Simulation summary

- RhPtNi2 (I-4m2), (100) surface, 3.6 Å film: PBEsol+SOC magnetization M 0.7 μB/atom
- (110) VAgAl2 surface (P4/mmm, #123), 3.9 Å thick film: PBEsol E_surf 1.6 J/m²
- ordered In0.8Al0.2P0.6Sb0.4 (I-4m2, #119), germanium replacing antimony (GeSb), 1 out of 6: r²SCAN a 4.260 Å, c 30.64 Å, ⟨d_NN⟩ (dopant site, 4-fold coordination) 2.548 Å, relative change in volume per atom -1.404 %
- ordered Cd0.2Hg0.2Zn0.6Se (Imm2, #44): HSE03 calculated lowest direct bandgap 1.354 eV
- (100) Ir3RhIn4 surface (I4/mmm, #139), 4.6 Å thick film: HSE06 calculated E_g 0.0 eV
- FePdNi6 (P-6m2, #187), neutral nickel vacancy (VNi) (site 1 of 2), 24 atoms per supercell: HISS (remark: doubtful: the cells may be in different spin or electronic states, so their differences needn't come from the stated change) electronic DOS in a window of about ±0.4 eV centered on the Fermi energy 0.211 states/eV per atom, spin polarisation of the electronic states near the Fermi level -12.08 %, M_tot per cell 25.13 μ_B
- InGa2P2Sb (Cm): HSE06 calculated largest energy gap near the Fermi level 1.164 eV, calculated electronic gap between occupied and empty levels 1.164 eV
- Ca2PtO4 (Pbam, #55): HSE06 ΔH_f -2.0 eV per atom
- Cs2GeCl4Br2 (I4/mmm): AM05 elastic stiffness coefficient c33 14.05 GPa, elastic stiffness coefficient c44 6.32 GPa, Poisson's ratio (Voigt–Reuss–Hill average) 0.260, polycrystalline longitudinal sound velocity 2.220 km/s, polycrystalline shear wave velocity 1.264 km/s, θ_D from the mean sound velocity 130.7 K
- SrN6 (Fddd), (010) surface, 11.5 Å film: r²SCAN electron affinity χ 1.9 eV
- BeZnTe2, (010) film, ~8 Å slab cut parallel to the {11-20} planes of the hexagonal parent structure: HISS E_vac − E_VBM 6.2 eV
- CaLaIrCu (Amm2), (010) surface, 10.1 Å film: r2SCAN+SOC work function Φ 3.2 eV
- YNiSn (P31m, #157), neutral nickel vacancy (VNi) (next to 6 Sn and 3 Y), 27 atoms per supercell: r²SCAN average outward relaxation of the first-neighbor shell around the defect 0.007 Å, maximum atomic displacement in the host lattice 0.096 Å
- ZrRuIrAl (F-43m), (110) surface, 4.4 Å film: HSE06 calculated E_g 0.0 eV
- (100) Pd3In2As surface (Cmc2_1, #36), 17.4 Å thick film: PBEsol (remark: doubtful: the cells may differ in a second way, such as a distortion that only some of them made, so their differences needn't come from the stated change) electronic DOS in a window of about ±0.2 eV centered on the Fermi energy 0.423 states/eV per atom
- ordered Cd0.2Hg0.4Zn0.4Te (R3m, #160): LDA (remark: doubtful: it includes the strain energy of another functional's geometry) ΔH_f -0.2 eV per atom